Crystal & Space group & Case & Method & Remark & Result & measured \\
\hline
Co3 Ni8 Pd1 & C2/m, no. 12 & - & PBEsol & - & theoretical energy band gap 0.0 eV & - \\
Ag2 Ba1 Si2 & I4/mmm, no. 139 & ε$_{biax}$ = -1% in the (110) plane & PBEsol & - & average DOS within approximately ±0.2 eV of the Fermi level 0.366 states/eV per atom; ΔE vs. the undeformed cell 1.735 meV per atom; mean in-plane stress (negative in compression) -1.410 GPa & - \\
C3 Nb1 V1 W1 & I4mm, no. 107 & +0.5% strain applied along the [100] axis & r2SCAN & - & atomic volume 10 Å³/atom & - \\
Ag2Sb & Fm-3m & on the lattice of Rh2Sb & WC & - & average DOS within approximately ±0.2 eV of the Fermi level 0.297 states/eV per atom; Fermi-surface average of v$_F$ 11.35 10⁵ m/s & - \\
In1 N1 O2 Zn2 & Cmc2$_1$, no. 36 & - & r2SCAN & - & directional harmonic mean hole mass ⟨1/m$_h$*⟩⁻¹ 0.350 mₑ & - \\
ordered Sr$_{0.5}$Ca$_{0.5}$S$_2$ & P2/c, no. 13 & - & r2SCAN & - & atomic volume 25 Å³/atom & - \\
Ag1 Pd2 W1 & P4/mmm, no. 123 & ε$_{biax}$ = +1.5% in the (001) plane & r2SCAN & - & theoretical energy band gap 0.0 eV & - \\
chalcopyrite CuAlSe2 & I-42d & +1% biaxial strain in the (100) plane & r2SCAN & - & theoretical energy band gap 1.5 eV & unstrained CuAlSe2 (I-42d): band gap 2.6 eV \\
H6 Lu1 Rh1 & R$\bar{3}$m, no. 166 & constrained to the LaRhH$_6$ lattice & HSE06 & - & softest optical mode frequency at q = 0 (negative if unstable) -385.7 cm-1 & - \\
Cu1 Ir1 Ni1 & P3m1, no. 156 & - & MACE-MPA-0 (machine-learned potential) & - & formation energy per atom 0.1 eV/atom & - \\
Ga1 Pt2 Sb1 Zr2 & I$\bar{4}$2d, no. 122 & external pressure of 1 GPa & HSE06 & - & theoretical energy band gap 1.4 eV & - \\
Ti2NbCoIr2Al6 & Amm2 & - & r2SCAN & - & mean Nb–neighbor distance (12 nearest neighbors) 2.865 angstrom & - \\
Al2 Ba1 Se4 & Ama2, no. 40 & - & LDA & - & electron band mass 0.23 mₑ & - \\
ZrVI6 & P-31m & - & r2SCAN+D3(BJ) & not the ground state & formation energy per atom -1.3 eV/atom & - \\
gallium orthoniobate & F$\bar{4}$3m, no. 216 & - & WC & - & Hill-averaged shear modulus G$_H$ 15.35 GPa; Hill-averaged Young's modulus 43.48 GPa; C$_{11}$ 99.67 GPa; C$_{12}$ 80.91 GPa; C$_{44}$ 21.34 GPa & - \\
ordered AlAs$_{0.25}$Sb$_{0.75}$ & P$\bar{4}$m2, no. 115 & - & WC & doubtful: it includes the strain energy of another functional's geometry & formation energy per atom -0.2 eV/atom & - \\